Compound; Space group; Method; Result
LaLuScCd3; I4/mmm; MACE-MPA-0 (machine-learned potential); "shear modulus (Hill average) 23.58 GPa; Young's modulus (Hill average) 61.87 GPa; elastic constant C11 97.47 GPa; elastic constant C12 12.12 GPa; elastic constant C13 50.08 GPa; elastic constant C33 79.74 GPa"
Ca3BN3; #123; HSE06; calculated band gap 1.39 eV